Calculated properties

monoclinic hafnia (No. 14), Liᵢ defect, μ_tot(q = +1) = 0 μB, μ_tot(q = 0) = 1 μB by HISS (remark: one charge is never the lowest (negative U); from an extrapolated curve; such values missed their lab check) -> energy released on relaxing charge state 0 from the equilibrium geometry of charge state +1 to its own 0.91 eV, Huang–Rhys S of the final charge state 0 after a vertical transition at the geometry of charge state +1 24
silicon-I, Geᵢ defect, μ_tot(q = +2) = 0 μB, μ_tot(q = +1) = 1 μB by r²SCAN (remark: one charge is never the lowest (negative U); such values missed their lab check) -> energy released on relaxing charge state +2 from the equilibrium geometry of charge state +1 to its own 0.18 eV, Huang–Rhys S of the final charge state +2 after a vertical transition at the geometry of charge state +1 13, effective harmonic phonon energy of the q = +2 potential energy curve in the +2/+1 configuration coordinate diagram 14 meV, effective harmonic phonon energy of the q = +1 potential energy curve in the +2/+1 configuration coordinate diagram 10 meV, emission FWHM at 0 K for hole capture in charge state +1 0.14 eV
beta-silicon nitride, Agᵢ defect, μ_tot(q = -1) = 0 μB, μ_tot(q = -2) = 1 μB by DD-r2SCAN (remark: one charge is never the lowest (negative U); such values missed their lab check) -> energy released on relaxing charge state -1 from the equilibrium geometry of charge state -2 to its own 1.59 eV, Huang–Rhys S of the final charge state -1 after a vertical transition at the geometry of charge state -2 38, effective harmonic phonon energy of the q = -1 potential energy curve in the -1/-2 configuration coordinate diagram 39 meV, effective harmonic phonon energy of the q = -2 potential energy curve in the -1/-2 configuration coordinate diagram 44 meV, emission FWHM at 0 K for hole capture in charge state -2 0.43 eV
wurtzite gallium(III) nitride (No. 186), F_N-V_Ga, μ_tot(q = +2) = 1 μB, μ_tot(q = +1) = 2 μB by HISS (remark: the spin is unsure; may be a broken-symmetry spin state; such values missed their lab check) -> energy released on relaxing charge state +2 from the equilibrium geometry of charge state +1 to its own 0.74 eV, Huang–Rhys S of the final charge state +2 after a vertical transition at the geometry of charge state +1 18, effective harmonic phonon energy of the q = +2 potential energy curve in the +2/+1 configuration coordinate diagram 36 meV, energy released on relaxing charge state +1 from the equilibrium geometry of charge state +2 to its own 0.72 eV, Huang–Rhys S of the final charge state +1 after a vertical transition at the geometry of charge state +2 17, effective harmonic phonon energy of the q = +1 potential energy curve in the +2/+1 configuration coordinate diagram 37 meV
low quartz (silicon dioxide), Cr_Si defect, μ_tot(q = +1) = 1 μB, μ_tot(q = 0) = 2 μB by HSE06 (remark: such values missed their lab check) -> energy released on relaxing charge state +1 from the equilibrium geometry of charge state 0 to its own 1.10 eV, Huang–Rhys S of the final charge state +1 after a vertical transition at the geometry of charge state 0 16, effective harmonic phonon energy of the q = +1 potential energy curve in the +1/0 configuration coordinate diagram 56 meV, energy released on relaxing charge state 0 from the equilibrium geometry of charge state +1 to its own 1.17 eV, Huang–Rhys S of the final charge state 0 after a vertical transition at the geometry of charge state +1 17, effective harmonic phonon energy of the q = 0 potential energy curve in the +1/0 configuration coordinate diagram 57 meV
corundum (aluminum oxide), Ca_Al defect, μ_tot(q = +2) = 3 μB, μ_tot(q = +1) = 2 μB by DD-r2SCAN (remark: the spin is unsure; such values missed their lab check) -> energy released on relaxing charge state +2 from the equilibrium geometry of charge state +1 to its own 1.46 eV, Huang–Rhys S of the final charge state +2 after a vertical transition at the geometry of charge state +1 27, effective harmonic phonon energy of the q = +2 potential energy curve in the +2/+1 configuration coordinate diagram 45 meV, energy released on relaxing charge state +1 from the equilibrium geometry of charge state +2 to its own 1.91 eV, Huang–Rhys S of the final charge state +1 after a vertical transition at the geometry of charge state +2 33, effective harmonic phonon energy of the q = +1 potential energy curve in the +2/+1 configuration coordinate diagram 51 meV
IGZO (InGaZnO₄) (No. 10), Hf_In-V_O, cation-ordered model, In site with 6 nearest-neighbour O averaging 2.19 Å, O site with 1 Ga and 3 In nearest neighbours averaging 2.15 Å, net spin moment 0 μB for charge +3 and 1 μB for charge +2 by HSE06 (remark: one charge is never the lowest (negative U); the pair isn't bound at some charges; such values missed their lab check) -> energy released on relaxing charge state +3 from the equilibrium geometry of charge state +2 to its own 1.05 eV, Huang–Rhys S of the final charge state +3 after a vertical transition at the geometry of charge state +2 44, effective harmonic phonon energy of the q = +3 potential energy curve in the +3/+2 configuration coordinate diagram 20 meV, effective harmonic phonon energy of the q = +2 potential energy curve in the +3/+2 configuration coordinate diagram 18 meV, emission FWHM at 0 K for hole capture in charge state +2 0.45 eV
zinc-blende gallium(III) arsenide, Ni_Ga defect, μ_tot(q = 0) = 3 μB, μ_tot(q = -1) = 2 μB by HSE06 (remark: from an extrapolated curve; such values missed their lab check) -> energy released on relaxing charge state -1 from the equilibrium geometry of charge state 0 to its own 0.15 eV, Huang–Rhys S of the final charge state -1 after a vertical transition at the geometry of charge state 0 12